Computed values

## Nb₂W₂Se₇Te (P1, No. 1), As(Se) (site 3 of 7), 1 in every 14 substituted
optB88-vdW results
remark: doubtful: it includes the strain energy of another functional's geometry
substitution energy: 1.48 eV

## GaAlSe₃, neutral v(Al) in a sheet, 60 atoms per supercell, pure elements as reference
r²SCAN+D3(BJ)-ATM results
remark: doubtful: it includes the strain energy of another functional's geometry
formation energy: 5.21 eV

## YH₂Cl (P6/mmm, No. 191)
DFT (r2SCAN) results
theoretical widest gap near the Fermi level: 0.675 eV
theoretical gap between filled and empty levels: 0.675 eV

## BaAgSF(100) surface (P4/nmm, No. 129), thickness t = 16.8 Å
HISS results
electron affinity: 1.99 eV

## Y₂ZnIn, film with its surfaces parallel to the (110) planes, about 8 Å thick, with cadmium in place of the outermost indium
hybrid DFT (HSE06) results
work function: 3.74 eV

## Ba₂V₃O₉ (P2₁, No. 4), K(Ba) (10-fold site), 1 in every 4 substituted
DFT (r2SCAN) results
net spin moment of the cell: 1 μB
largest spin moment on one atom: 0.620 μB

## NaBa₃Ta₂O₉ (P3̄m1, No. 164), neutral v(Ta), 45 atoms per supercell, pure elements as reference
SevenNet-l3i5 (machine-learned potential) results
formation energy: 14.90 eV

## magnesium iodide (P3m1, No. 156), 2D form, 2L
rVV10 results
hole mass (harmonic mean over directions): 0.779 m_e

## Sr2CaIr (Pnma), neutral Ir vacancy, 32-atom cell, from the pure elements
OFR2 results
remark: doubtful: it includes the strain energy of another functional's geometry
formation energy: 0.91 eV

## Ag₃Zn₃Al (P6₃/m, No. 176)
BEEF-vdW results
density of states within about 0.4 eV of the Fermi level: 0.250 states/eV per atom

## Rb2CrF6 (Fm-3m), neutral F vacancy, 36-atom cell
hybrid DFT (HSE06) results
density of states within about 0.4 eV of the Fermi level: 0.072 states/eV per atom
spin polarisation near the Fermi level: 100 %
net spin moment of the cell: 9 μB
largest spin moment on one atom: 2.460 μB

## B₆As₅Sb (Pm, No. 6), neutral v(As) (site 1 of 5), supercell size: 48 atoms
TASK results
net spin moment of the cell: 1.011 μB
largest spin moment on one atom: 0.328 μB

## La2Pd6Sn (P-3m1), (10-11) surface, 3.9 Å film
hybrid DFT (HSE06) results
theoretical band gap: 0.00 eV

## Ni3Sn (P63/mmc), Co substituting for Sn, 1 in 6
DFT (PBEsol) results
substitution energy: 1.58 eV

## Y₅CuTe₄(110) surface (I4/m, No. 87), thickness t = 13.4 Å
hybrid DFT (HSE06) results
remark: doubtful: it includes the strain energy of another functional's geometry
surface energy: 0.54 J/m²

## MgCuIn₄ (I4/mcm, No. 140), Li(Mg), 1 in every 4 substituted
rev-vdW-DF2 results
remark: doubtful: it includes the strain energy of another functional's geometry
substitution energy: -0.46 eV

## PdIn (Pm3̄m, No. 221), Mn(Pd), 1 in every 16 substituted
DFT (PBEsol) results
density of states within about 0.4 eV of the Fermi level: 0.387 states/eV per atom
spin polarisation near the Fermi level: -9.12 %
largest spin moment on one atom: 3.036 μB

## CuZn₁₅ (P6̄m2, No. 187)
hybrid DFT (HSE06) results
density of states within about 0.4 eV of the Fermi level: 0.154 states/eV per atom

## Ca₃Pd₂In₃Ge (P31m, No. 157)
r²SCAN+rVV10 results
density of states within about 0.4 eV of the Fermi level: 0.383 states/eV per atom

## CA2 (C2/c, No. 15), Fe(Al) (site 2 of 2), 1 in every 16 substituted
hybrid DFT (HSE06) results
theoretical widest gap near the Fermi level: 4.733 eV
theoretical gap between filled and empty levels: 4.733 eV
net spin moment of the cell: 5 μB
largest spin moment on one atom: 3.953 μB

## chalcopyrite copper gallium selenide, Hf(Ga), 25% Hf doping
WC results
remark: doubtful
net spin moment of the cell: 0.065 μB
largest spin moment on one atom: 0.024 μB

## TiTa₂Mo₃ (P4/mmm, No. 123), neutral v(Ta), supercell size: 24 atoms
LAK results
density of states within about 0.4 eV of the Fermi level: 1.104 states/eV per atom

## A15 Mo3Si (Pm-3n), Na substituting for Mo, 1 in 24
PET-OMat-S (machine-learned potential) results
substitution energy: 3.70 eV

## Ga3AlN3P (P3m1), neutral Ga vacancy (site 4 of 6), 48-atom cell, from the pure elements
DFT (r2SCAN) results
formation energy: 5.85 eV